ZrSnBr8 (#3) was studied in HSE06+D3, where its computed smallest valence-to-conduction band gap at the same k-point equals 2.850 eV.